Computed values

Q: What does hybrid DFT (HSE06) give for tetragonal Ca(NH2)2 (I-42d)?
A: The calculated min. direct gap is 4.00 eV.